DFT results

When the initial uptake of tricarbonyl(trimethylenemethane)ruthenium after the inhibitor trimethoxy(propyl)silane (100 Pa; a layer with a one-molecule gap in each cell wherever it stays) on amorphous MoO3 with 4.1 OH per nm² (a model of molybdenum's native oxide) versus amorphous SiO2 with 4.1 OH per nm² (precursor at 10 Pa) is calculated with transition-state theory on HSE06-D3(BJ)//r²SCAN+rVV10 (no better than guessing on published processes) (remark: r2SCAN+rVV10 missed its lab check on sticking probabilities; first steps on ideal surfaces, not a film's selectivity; one patch of a glass that a learned potential made; the limits are for a further step that takes 1 s or no time; the reference surface relaxed to a lower form; the slab has a lower form; this approach missed its lab check on selectivity; uptake on oxidised Mo is rough), the lower limit of log10 of the uptake rate on oxidised Mo over that on SiO2 (250 °C) is 1.4, the lower limit of log10 of the uptake rate on oxidised Mo over that on SiO2 (350 °C) is -0.6, the upper limit of log10 of the uptake rate on oxidised Mo over that on SiO2 (250 °C) is 3.7 and the upper limit of log10 of the uptake rate on oxidised Mo over that on SiO2 (350 °C) is 6.1.